GGA-PBEsol gives an ordered alloy with P substituting for 1 of 16 Ge atoms in germanium (Fd-3m, no. 227) (neutral Ge15P cell of symmetry R3m, in tension along [111], other stresses relaxed) a true tensile stress (at 1% tensile strain) of 0.93 GPa, a true tensile stress (at 2.5% tensile strain) of 2.47 GPa, a true tensile stress (at 5% tensile strain) of 4.97 GPa, a true tensile stress (at 7.5% tensile strain) of 7.27 GPa, a true tensile stress (at 10% tensile strain) of 9.22 GPa and a true tensile stress (at 12.5% tensile strain) of 10.7 GPa.
GGA-PBEsol predicts that an ordered alloy with Be substituting for 1 of 16 Cu atoms in copper (Fm-3m, no. 225) (neutral Cu15Be cell of symmetry Im-3m, in tension along [110], other stresses relaxed) has a true tensile stress (at 1% tensile strain) of 1.42 GPa, a true tensile stress (at 2.5% tensile strain) of 2.96 GPa, a true tensile stress (at 5% tensile strain) of 4.73 GPa, a true tensile stress (at 6.2% tensile strain) of 4.91 GPa, a true tensile stress (at 7.5% tensile strain) of 4.84 GPa and a true tensile stress (at 10% tensile strain) of 3.54 GPa.
r²SCAN predicts that iridium monosilicide (Pnma, no. 62) (MnP-type structure, axes b < a < c, in tension along [010], other stresses relaxed) has a true tensile stress (at 1% tensile strain) of 0.78 GPa, a true tensile stress (at 2.5% tensile strain) of 1.42 GPa, a true tensile stress (at 5% tensile strain) of 2.42 GPa, a true tensile stress (at 7.5% tensile strain) of 4.17 GPa, a true tensile stress (at 10% tensile strain) of 6.56 GPa and a true tensile stress (at 12.5% tensile strain) of 9.14 GPa.
r²SCAN predicts that GeTe (R3m) (polar rhombohedral structure, in tension along [10-1-1], other stresses relaxed) has a true tensile stress (at 7.5% tensile strain) of 1.49 GPa, a true tensile stress (at 8.8% tensile strain) of 1.56 GPa, a true tensile stress (at 10% tensile strain) of 1.52 GPa and a true tensile stress (at 12.5% tensile strain) of 1.48 GPa.
r²SCAN gives an ordered alloy with S substituting for 1 of 16 Mo atoms in molybdenum (Im-3m, no. 229) (neutral Mo15S cell of symmetry P4mm, in tension along [100], other stresses relaxed) (remark: the cell distorts with no load, and only one orientation of that was followed) a true tensile stress (at 1% tensile strain) of 2.98 GPa, a true tensile stress (at 2.5% tensile strain) of 7.18 GPa, a true tensile stress (at 5% tensile strain) of 13.3 GPa, a true tensile stress (at 7.5% tensile strain) of 17.7 GPa, a true tensile stress (at 10% tensile strain) of 20.0 GPa and a true tensile stress (at 12.5% tensile strain) of 20.8 GPa.
r²SCAN gives palladium silicide (P-62m, no. 189) (Fe2P-type structure, in tension along [10-10], other stresses relaxed) (remark: past the first instability in r2SCAN) a true tensile stress (at 20% tensile strain) of 11.8 GPa, a true tensile stress (at 22.5% tensile strain) of 12.1 GPa, a true tensile stress (at 25% tensile strain) of 12.1 GPa, a true tensile stress (at 27.5% tensile strain) of 12.1 GPa, a true tensile stress (at 30% tensile strain) of 12.1 GPa and a true tensile stress (at 32.5% tensile strain) of 12.3 GPa.
GGA-PBEsol gives an ordered alloy with Y on 1 of 16 W sites in W (Im-3m) (neutral W15Y cell of symmetry Pm-3m, in tension along [100], other stresses relaxed) a true tensile stress (at 15% tensile strain) of 26.5 GPa and a true tensile stress (at 17.5% tensile strain) of 25.7 GPa.
r²SCAN gives beryllium (P63/mmc, no. 194) (in tension along [2-1-10], other stresses relaxed) a true tensile stress (at 13.8% tensile strain) of 21.7 GPa and a true tensile stress (at 14.4% tensile strain) of 21.5 GPa.